First-principles data

[LDA] ordered In₀.₂₅Al₀.₇₅As₀.₁₂₅Sb₀.₈₇₅ (#156), neutral Sb vacancy (site 5 of 7), 48-atom simulation cell: computed E_LUMO − E_HOMO = 0.000 eV
[DD-r2SCANH] potassium yttrium indium chloride KYIn₂Cl₆ (#146), Zr dopant on an Y site, 1 out of 4: computed E_LUMO − E_HOMO = 3.233 eV, net spin magnetic moment per cell = 1 μB, highest spin magnetic moment among all atomic sites = 0.720 μB
[PBEsol] ordered Sn₀.₃₁₂₅Ge₀.₃₁₂₅Si₀.₃₇₅ (#1), neutral Ge vacancy (site 2 of 5), 32-atom simulation cell: computed E_LUMO − E_HOMO = 0.000 eV
[vdW-DF-C09] buckhornite (Pb₂BiAuS₃Te₂): computed E_LUMO − E_HOMO = 0.000 eV
[HSE06] Mg₃Cd₃S₄Te₂ (#156), As dopant on a Te site (next to 3 Cd and 1 Mg), 1 out of 8: computed E_LUMO − E_HOMO = 0.000 eV
[LDA] ordered Cd₀.₅Hg₀.₅Se₀.₂₅Te₀.₇₅ (#6), Br dopant on a Se site, 25% Br doping: computed E_LUMO − E_HOMO = 0.000 eV
[HSE06] hafnium platinum oxide HfPt₂O₆ (#162), neutral interstitial Hf, 27-atom simulation cell: computed E_LUMO − E_HOMO = 0.937 eV
[PBE0] scandium chromium aluminum oxide ScCr₂AlO₆ (#146), neutral interstitial Li, 40-atom simulation cell: computed E_LUMO − E_HOMO = 1.750 eV, net spin magnetic moment per cell = 23 μB, highest spin magnetic moment among all atomic sites = 2.602 μB
[rev-vdW-DF2] tin silicide Sn₅Si₇ (#25), neutral Si vacancy (site 3 of 7), 24-atom simulation cell: computed E_LUMO − E_HOMO = 0.000 eV
[r2SCAN] ordered In₀.₇₅Al₀.₂₅As (#6), Cd dopant on an Al site (site 1 of 2), 1 out of 4: computed E_LUMO − E_HOMO = 0.000 eV
[HSE06+D3(BJ)] Hf3Sn2S7Se3 (P3m1), P substituting for Se (site 3 of 3), 1 in 9: computed E_LUMO − E_HOMO = 0.000 eV
[evGW@r2SCAN] sodium trithiophosphate (#36), neutral interstitial H, 32-atom simulation cell: computed E_LUMO − E_HOMO = 2.900 eV
[HSE06] Sn2SSe (R3m), neutral Sn vacancy (next to 3 Se), 28-atom cell: computed E_LUMO − E_HOMO = 0.000 eV
[TM] Zn2SiO4 (I-42d), C substituting for O, 1 in 16: computed E_LUMO − E_HOMO = 0.980 eV
[HISS] ordered Mg₀.₅Cd₀.₂₅Zn₀.₂₅Se (#156), Sb dopant on a Cd site, 1 out of 4: computed E_LUMO − E_HOMO = 0.579 eV, net spin magnetic moment per cell = 1 μB, highest spin magnetic moment among all atomic sites = 0.375 μB
[CAM-B3LYP] rubidium iron gallium fluoride RbFeGaF₆ (#149): computed E_LUMO − E_HOMO = 6.851 eV, highest spin magnetic moment among all atomic sites = 3.627 μB
[r2SCAN+D3(BJ)-ATM] Na₄MoN₂O₂ (#2), F dopant on an O site (4-fold site), 1 out of 8: computed E_LUMO − E_HOMO = 0.947 eV
[PBEsol] In₃Al₃P₄Sb₂ (#1), neutral P vacancy (site 2 of 4), 24-atom simulation cell: computed E_LUMO − E_HOMO = 0.000 eV
[PBEsol] ordered In₀.₇₅Al₀.₂₅Sb (#6): computed E_LUMO − E_HOMO = 0.045 eV
[LDA] CuInHfSe4 (Imma): computed E_LUMO − E_HOMO = 0.000 eV
[r2SCANh] CuSiO3 (Pmma) (remark: not the ground state): computed E_LUMO − E_HOMO = 2.886 eV, highest spin magnetic moment among all atomic sites = 0.732 μB
[BEEF-vdW] cubic tricopper nitride, Hg dopant on a Cu site, 1 out of 24: computed E_LUMO − E_HOMO = 0.000 eV
[LDA] Ga8NAs7 (R3), neutral Ga vacancy (site 3 of 4), 32-atom cell: computed E_LUMO − E_HOMO = 0.000 eV
[HSE06] chalcopyrite CdGeAs2 (I-42d), Ag substituting for Ge, 1 in 8: computed E_LUMO − E_HOMO = 0.000 eV